DFT results

ZrTiVS6 (space group Cm) by r²SCAN+D3(BJ) => mean distance from the V site to its 6 nearest neighbours 2.393 Å